{"formula": "excess oxygen atom in a-Cu50Ta50", "case": "cell-averaged, highest barrier point of the easiest cell-spanning diffusion path", "xc": "r²SCAN", "remark": "a learned potential made the glass", "closest host-atom distance from O [Å]": 1.97, "O coordination number": 4.3}
{"formula": "hydroxylated monoclinic HfO2(-111), with 2.3 terminal OH and 2.3 bridging OH per nm²", "case": "surface Hf atom (bonded to 6 O, and to O of the adsorbate; 1.8 Å below the adsorbate-free surface's top heavy atom) beside intact adsorbed SiMe3(OH), coverage 0.76 per nm²", "xc": "r2SCAN ΔSCF on r2SCAN+rVV10 geometries", "remark": "its lab check passed, but had no case like this; less sure for a transition metal in a compound", "Hf 4f7/2 core-level shift with respect to the substrate line [eV]": 0.19, "Hf 4f7/2 BE shift from the substrate line (initial-state part only) [eV]": 0.13, "core-hole screening contribution to the Hf 4f7/2 BE shift relative to the substrate signal [eV]": 0.06}
{"formula": "hydrogen-terminated diamond(111) with one H per top C atom", "case": "Cl atom (in ClMoO2; bonded to Mo) of the adsorbed product of the step C-H* + MoO2Cl2 → C-MoO2Cl* + HCl, adsorbed at a surface density of 1.14 × 10¹⁴ per cm²", "xc": "r2SCAN on r2SCAN+rVV10 geometries", "remark": "the product may have lower forms; less sure, as electrons probably drifted into a level that the hole pulls down", "Bader charge on Cl in the core-hole state, including the charge of the hole [e]": 0.10, "change in adsorbate Bader electron population from the ground state to the core-hole state (overestimates electron transfer)": 0.39}
{"formula": "wurtzite AlN", "case": "Sc_Al-Ga_Al pair, charge 0, atom: Sc with 4 N at 2.04 to 2.07 Å, part of the defect", "xc": "r2SCAN ΔSCF", "remark": "such values missed their lab check, which had only other elements", "ΔE_B(Sc 2p) relative to Sc_Al (q = 0) [eV]": -0.03, "initial-state term of ΔE_B(Sc 2p) (reference: Sc on the Al site, defect charge 0) [eV]": -0.02, "Sc 2p XPS shift due to final-state effects (referenced to scandium substituting for aluminum in the 0 charge state) [eV]": -0.01}
{"formula": "adsorbate-free wurtzite-type ZnO(10-10)", "case": "surface O atom (bonded to 2 Zn, and to W of the adsorbate; level with the adsorbate-free surface's top heavy atom) beside the adsorbed product of the step WF5* → WF4* + F* (earlier: WF6 dissociates at its bond to F), adsorbed at a surface density of 0.75 × 10¹⁴ per cm²", "xc": "HSE06 ΔSCF on r2SCAN+rVV10 geometries", "remark": "its lab check passed, but had no case like this; the product may have lower forms; less sure, as electrons probably drifted into a level that the hole pulls down", "O 1s BE (vs. E_vac of the adsorbate-free surface, one-point calibration to experiment) [eV]": 536.59, "O 1s core-level shift with respect to the substrate line [eV]": 1.22}
{"formula": "β-ZrF4(100) with one ZrF4 adunit", "case": "ligand transfer F* + Sn(acac)2 → acac* + SnF(acac), which hands acac to the added Zr atom (originally bonded to 6 F), periodic surface cell, 1.54 nm² in area", "xc": "rev-vdW-DF2//r2SCAN+rVV10", "remark": "not checked against measurements; the product has a lower form", "energy change of reaction, separated reactants to products after desorption [eV]": -0.15}
{"formula": "amorphous 1:3:6 indium-gallium-zinc oxide", "case": "metal atom (of those within 4 Å) whose 1s level changes most at an O vacancy (charge +2)", "xc": "HSE06 ΔSCF on r2SCAN geometries", "remark": "not checked against measurements; a learned potential made the glass; most sites include a lasting rearrangement of the glass", "Ga 2p binding energy shift scatter (1σ, 7 sites where the selected atom is Ga) [eV]": 0.44, "In 3d binding energy shift scatter (1σ, 6 sites where the selected atom is In) [eV]": 0.30}
{"formula": "amorphous 1:4:1 indium-gallium-zinc oxide", "case": "In atom (bonded to 6 O at 2.10 to 2.32 Å), melt-quench model no. 4, without defects", "xc": "LAK on r2SCAN geometries", "remark": "such values missed their lab check, which had only other elements; a learned potential made the glass", "C_Q (e²qQ/h) of ¹¹⁵In [MHz]": 163}
{"formula": "H elimination from adsorbed cyclo[C(CHCH2)CCCHCH] to adsorbed cyclo[C(CHCH)CCCHCH] plus adsorbed H on the Al-terminated NiAl(100) surface", "xc": "rev-vdW-DF2", "remark": "this method missed its lab check", "activation energy from the adsorbed reactant [eV]": 0.73}
{"formula": "β-Ga2O3(010), hydroxylated, terminal OH 5.8 nm⁻², bridging OH 5.8 nm⁻²", "case": "reaction O-InCl2* + H2O → O-InCl(OH)* + HCl (co-reactant's ligand exchange; following O-H* + InCl3 → O-InCl2* + HCl; the grafted In is bonded to one O and two OH of the surface), slab model with a 1.37 nm² lateral cell", "xc": "transition-state theory on ωB97M-V//r2SCAN+rVV10", "remark": "r2SCAN+rVV10 missed its lab check on barriers; the barrier may be largely the molecule's release from another site; the products lie above the transition state", "lg(k/s⁻¹), adsorbed state → TS, at 300 °C": 3.2, "lg(k/s⁻¹), adsorbed state → TS, at 400 °C": 4.6}
{"formula": "metathesis reaction WOF4 + Ga(CH3)3 → WO(CH3)F3 + Ga(CH3)2F in the gas phase", "xc": "r2SCAN-D4//ωB97X-D3(BJ)", "remark": "not checked against measurements", "ΔH of reaction at 298 K [kJ/mol]": 11.1}
{"formula": "Ge(100)-(2×1) surface with one OH and one H per dimer (all OH on the same side of the dimer row)", "case": "etch step (*Ge)2(*GeH)Ge(OH) + HCl(g) → (*Ge)2(*GeH)GeCl + H2O(g) (HCl replacing OH), Ge with initial-state bonds to O at 1.80 Å and to Ge at 2.44, 2.45 and 2.52 Å, 1.80 Å bond cleaving, in a 1.28 nm² cell", "xc": "HSE06-D3(BJ)//r2SCAN+rVV10", "remark": "not checked against measurements; a proton is already shared or passed in the adsorbed state", "ΔE_ads prior to reaction (< 0 when bound) [eV]": -0.74}
{"formula": "self-trapped holes (a peroxide at charge +2) in amorphous Ga-Zn oxide (Ga:Zn = 1:1)", "case": "n-type limit (E_F at the CBM), versus the ideal film", "xc": "r²SCAN", "remark": "a learned potential made the glass; not checked against measurements, and a related check on crystals missed", "site-to-site scatter (1σ) in formation energy at the VBM, charge +2 [eV]": 0.47}
{"formula": "aqueous oxidation of the Si-Si bond of Si(OH)3-SiH2BH3⁻ (a cluster model of boron-doped silicon) by peracetic acid", "case": "3 more waters included explicitly, 1 mol dm⁻³ etchant, oxidation proceeds stepwise", "xc": "PBE0-D3(BJ)/SMD//B3LYP-D4", "remark": "this method missed its lab check; the change with temperature is unreliable", "log10 of the per-bond transition state theory rate in s⁻¹ at 80 °C in 1 M etchant": -1.8}
{"formula": "single V atom adsorbed on Mo(110)", "xc": "r2SCAN+rVV10", "remark": "this method missed its lab check on metal adatoms; functionals disagree on its spin", "adatom adsorption energy, E_ads = E(slab+atom) − E(slab) − E(atom) [eV]": -4.298}
{"formula": "Rh", "sg": "Fm-3m, no. 225", "case": "(111) cleavage with Re replacing Rh atoms at the fracture plane, Re at the cleaved surface after relaxation, Re areal density 4.0 nm⁻², i.e. 1 per 4 in-plane primitive cells, uncharged cell, interlayer spacing 2.19 Å at the cut", "xc": "r²SCAN", "remark": "r2SCAN probably overstates the clean faces' magnetism", "work function Φ (of the face with Re) [eV]": 5.23}
{"formula": "clean h-La2O3(0001)", "case": "top La atom (originally bonded to 6 O) carrying 3 acnac (the surface has 3 H on its O atoms; acnac = 4-iminopent-2-en-2-olate), periodic surface cell, 1.20 nm² in area", "xc": "r2SCAN+rVV10", "remark": "a state may be metastable; crowded by its periodic images", "La Bader charge [e]": 2.15, "combined Bader charge of the ligands [e]": -2.46, "displacement of the La atom toward the vacuum [Å]": 0.32, "minimum bond length of the La atom to the surface [Å]": 2.25, "no. of La-surface bonds left": 3}
{"formula": "reaction IrCp(CO)2* → IrCp(CO)* + CO* on Ir(111) precovered with 5.6 NH per nm²", "case": "slab area 1.61 × 10⁻¹⁴ cm² per cell", "xc": "RPBE//rev-vdW-DF2", "remark": "the layer has a lower arrangement that the search missed; counts from the reactant's rearranged layer; the top may be too high, as its layer is in a higher form than the reactant's; the search may have missed a lower arrangement of the layer; it binds differently on the clean surface", "transition-state destabilization relative to the clean surface, both energies referenced to the gas (positive = less stable) [eV]": 1.67}
{"formula": "hydroxylated monoclinic-phase ZrO2(001) at 7.5 bridging OH per nm²", "case": "reaction O-AlMe(OiPr)* + H2O → O-Al(OH)(OiPr)* + CH4 (co-reactant's ligand exchange; following O-H* + AlMe2(OiPr) → O-AlMe(OiPr)* + CH4; the grafted Al is bonded to two O and one OH of the surface), simulation box cross-sectional area: 1.07 nm2", "xc": "r2SCAN+rVV10", "d_Al–O (newly formed bond, final state) [Å]": 1.86}
{"formula": "amorphous SiO2 with 4.1 OH per nm²", "case": "band of the symmetric C-H stretch of CH2 bonded to two C (mixed with the symmetric C-H stretch of CH3 bonded to C; one mode per cell) at the reacting site before the step O-H* + O-Si(nPr)Cl2* → (O)2Si(nPr)Cl* + HCl (earlier: Si(nPr)Cl3 binds at O-H and loses Cl as HCl), 1.5 nm² cell", "xc": "rev-vdW-DF2", "remark": "such values missed their lab check in r2SCAN+rVV10; one small patch, and a learned potential made the glass", "vibrational frequency in the harmonic approximation [cm^-1]": 2938}
{"formula": "a-InGaO (In:Ga = 1:1)", "case": "Ga atom (bonded to 4 O; 3.35 Å from the defect) at an O vacancy with one H 2.1 Å away (charge -1; as H on metal; the missing O was bonded to 3 Ga; the metals nearest to the vacant site are Ga at 1.7 Å, In at 1.7 Å, Ga at 2.7 Å, Ga at 3.3 Å and Ga at 3.4 Å)", "xc": "HSE06 on r2SCAN geometries", "remark": "such values missed their lab check; a learned potential made the glass; metals trap two of the electrons, and in HSE06 such forms are almost never as stable as charge +1; includes a lasting rearrangement of the glass", "gallium-71 quadrupolar coupling C_Q [MHz]": 23.0}
{"formula": "monoclinic (P21/c) HfO2 with La on 3.12% of the cation sites and H on 1.56% of the anion sites", "case": "stress-free, one quasi-random Hf31LaO63H cell", "xc": "LDA", "remark": "not checked against measurements", "minimum pseudocubic lattice parameter [Å]": 5.067, "intermediate edge length of the pseudocubic cell [Å]": 5.154, "pseudocubic long-axis length [Å]": 5.222}
{"formula": "rutile SnO2", "sg": "P42/mnm", "case": "Cr on Sn's site, net spin 2 μB at charge +2 and 1 μB at charge +1", "xc": "DD-r2SCAN", "remark": "the spin is unsure", "(2+/+) thermodynamic transition level above the valence band edge [eV]": 0.98, "(2+/+) thermodynamic transition level below the conduction band edge [eV]": 3.01}
{"formula": "zinc-blende SiGe", "sg": "F-43m, no. 216", "case": "H_i-Ga_Si pair, chemically ordered alloy, total spin moment of 1 μ_B in the -1 charge state and 0 μ_B in the -2 charge state, with the -1 state in a metastable geometry", "xc": "HISS", "remark": "one charge is never the lowest (negative U); the pair isn't bound at some charges; such values missed their lab check", "vertical luminescence energy for conduction-band electron capture, initial defect charge -1 [eV]": 0.44, "vertical photoionization energy for electron emission from charge state -2 [eV]": 0.84, "vertical emission energy for radiative capture of a hole by the defect in charge state -2 [eV]": 0.51, "vertical optical ionization energy, hole to the valence band, initial charge state -1 [eV]": 0.91}